Simulation summary

* Bi2Ge3O9 in P63/m, hexagonal: hybrid DFT (HSE06) theoretical least direct gap 4.53 eV
* GdSc22NbTe12Se24 in Pm, monoclinic: r2SCAN+rVV10 shear modulus 31 GPa, Young's modulus 76 GPa